DFT results

compound, case, method, remark, "molecular adsorption energy, E(surface + molecule) − E(surface) − E(molecule) [eV]"
amorphous SiO₂ film surface with an areal OH density of 4.1/nm², "Mo(CO)6 adsorbed on a full inhibitor layer of 1,2,4-triazole (bound by triazole + OH* → C2H2N3* + H2O; 3.4 per nm²), less one molecule per cell,, 1.45 nm² cell", rev-vdW-DF2//r²SCAN+rVV10, not checked against measurements; one patch of a glass that a learned potential made; the slab has a lower form, -0.56
"4H-SiC(0001), with one OH on each top Si atom", "MoCl5 adsorbed, 0.98 nm² cell", HSE06-D3(BJ)//r²SCAN+rVV10, not checked against measurements; on the hexagonally stacked one of this polytype's two terraces, -0.61
"hydroxylated ZrO₂(-111) in the monoclinic phase, with 4.5 bridging OH/nm²", "tricarbonyl(trimethylenemethane)ruthenium adsorbed on a full inhibitor layer of trimethoxy(propyl)silane (bound by Si(nPr)(OMe)3 + H* → SiC5H13O2* + CH4O; 2.3 per nm²), 1.33 nm² cell", HSE06-D3(BJ)//r²SCAN+rVV10, not checked against measurements; includes a rearrangement of the surface, -0.58
bare C54 TiSi₂(001) surface, "MoO2Cl2 adsorbed on a full inhibitor layer of 3-hexyne (bound by hexyne → C6H9* + H*; 2.6 per nm²), less one molecule per cell,, 1.57 nm² cell", r²SCAN+rVV10, not checked against measurements; the slab has a lower form, -4.72
bare Ru(0001), "bis(ethylcyclopentadienyl)ruthenium adsorbed on a full inhibitor layer of 2,2,6,6-tetramethyl-3,5-heptanedione (enol) (bound by Hthd → C11H19O2* + ½ H2; 1.9 per nm²), less one molecule per cell,, 1.57 nm² cell", rev-vdW-DF2//r²SCAN+rVV10, "not checked against measurements; the inhibitors move aside, over an unknown barrier", -0.94
amorphous HfO₂ film surface with an areal OH density of 6.7/nm², "(cyclopentadienyl)tris(dimethylamido)hafnium adsorbed on a full inhibitor layer of hexafluoroacetylacetone (enol) (bound by Hhfac + OH* → C5HO2F6* + H2O; 2.5 per nm²), less one molecule per cell,, 1.19 nm² cell", HSE06-D3(BJ)//r²SCAN+rVV10, not checked against measurements; one patch of a glass that a learned potential made; the reference layer relaxed to a lower form, -1.00
bare NiAl(110), "tetrakis(dimethylamido)hafnium adsorbed, 0.92 nm² cell", r²SCAN+rVV10, not checked against measurements; crowded by its periodic images, -2.44
"Si0.5Ge0.5(100)-(2×1), with one Cl on each dimer atom", "SiHCl3 adsorbed, 1.22 nm² cell", r²SCAN+rVV10, not checked against measurements; one random arrangement of the alloy, -0.28
"amorphous Al2O3 with 7.2 OH per nm², carrying the product of Mo(cht)(CO)3 → Mo(cht)(CO)2* + CO", "H2 adsorbed, 1.11 nm² cell", rev-vdW-DF2//r²SCAN+rVV10, not checked against measurements; one patch of a glass that a learned potential made; the slab has a lower form, -0.13
bare W(110), "HfCl4 adsorbed on a full inhibitor layer of butyltrihydroxysilane (bound by Si(nBu)(OH)3 → SiC4H11O3* + ½ H2; 5.4 per nm²), less one molecule per cell,, 1.48 nm² cell", rev-vdW-DF2//r²SCAN+rVV10, not checked against measurements; the reference layer relaxed to a lower form, -0.32
"Co(0001), with a full layer of H in fcc hollows", "H2 adsorbed, 0.84 nm² cell", optB88-vdW//r²SCAN+rVV10, not checked against measurements, -0.06
"Si(100)-(2×1), with one Cl on each dimer atom", "GeCl4 adsorbed, 1.18 nm² cell", rev-vdW-DF2//r²SCAN+rVV10, not checked against measurements, -0.27
AlN(0001) with 0.75 ML NH₂ + 0.25 ML NH₃ on the surface Al atoms, "(2,4-dimethylpentadienyl)(ethylcyclopentadienyl)ruthenium adsorbed, 1.00 nm² cell", optB88-vdW//r²SCAN+rVV10, not checked against measurements; crowded by its periodic images; the polar slab has an unscreened field, -0.98
bare molybdenum(110), "MoO2Cl2 adsorbed on a full inhibitor layer of acetic acid (bound by AcOH → C2H3O* + O* + ½ H2; 3.9 per nm²), 1.54 nm² cell", optB88-vdW//r²SCAN+rVV10, not checked against measurements, -1.89
"model native oxide of Cu: Cu₂O(100), bridging OH coverage 5.6 per nm²", "tetrakis(dimethylamido)hafnium adsorbed on a full inhibitor layer of butylphosphonic acid (bound by BuPO3H2 + OH* → PC4H10O3* + H2O; 5.6 per nm²), less one molecule per cell,, 1.43 nm² cell", rev-vdW-DF2//r²SCAN+rVV10, not checked against measurements; the reference layer relaxed to a lower form, -0.63
amorphous Si3N4 with 4.3 NH2 and 4.3 NH per nm², "bis(acetylacetonato)dioxomolybdenum adsorbed on a full inhibitor layer of acetylacetone (enol) (bound by Hacac + NH2* → C5H7O2* + NH3; 3.4 per nm²), less one molecule per cell,, 1.16 nm² cell", rev-vdW-DF2//r²SCAN+rVV10, not checked against measurements; crowded by its periodic images; one patch of a glass that a learned potential made; the slab has a lower form, -0.96
clean TiN (100) facet, "MoOCl4 adsorbed on a full inhibitor layer of pyridine (bound by pyridine → C5H4N* + ½ H2; 4.5 per nm²), less one molecule per cell,, 1.78 nm² cell", r²SCAN+rVV10, not checked against measurements, -3.06
OH-terminated a-WO₃ (4.1 OH/nm²) as a model for tungsten native oxide, "MoF6 adsorbed, 1.46 nm² cell", HSE06-D3(BJ)//r²SCAN+rVV10, not checked against measurements; one patch of a glass that a learned potential made, -0.45
"NiSi(010) (bare, space group Pnma, shortest axis b)", "MoCl5 adsorbed on a full inhibitor layer of aniline (bound by aniline → C6H6N* + H*; 2.7 per nm²), 1.13 nm² cell", r²SCAN+rVV10, not checked against measurements; the slab has a lower form, -2.66
bare copper(111), "HfI4 adsorbed on a full inhibitor layer of 3-hexyne (bound by hexyne → C6H9* + ½ H2; 2.7 per nm²), 1.48 nm² cell", r²SCAN+rVV10, "not checked against measurements; the inhibitors move aside, over an unknown barrier", -1.37
"H-capped germanium (100)-(2×1) surface, one H on each atom of the dimers", "GeH4 adsorbed, 1.28 nm² cell", r²SCAN+rVV10, not checked against measurements, -0.21
amorphous TiO2 with 4.1 OH per nm², "H2 adsorbed on a full inhibitor layer of acetic acid (bound by AcOH + OH* → C2H3O2* + H2O; 4.1 per nm²), 1.46 nm² cell", r²SCAN+rVV10, this method missed its lab check on layers' densities and losses; one patch of a glass that a learned potential made, -0.08